{"compound": "amorphous InGaZnO4 with a low mass density of 5.53 g cm⁻³", "system": "O atom (bonded to 1 Ga and 2 Zn; to 1 Ga and 3 Zn without the defect; 3.80 Å from the defect) at interstitial H (charge -1; as H on metal; nearest metals Zn at 1.8 Å, In at 1.9 Å, Zn at 2.5 Å, Ga at 2.8 Å and In at 3.1 Å)", "method": "LAK on r2SCAN geometries", "remark": "such values missed their lab check; a learned potential made the glass; usually not the lowest form at this charge", "¹⁷O quadrupole coupling constant (C_Q) [MHz]": 4.43}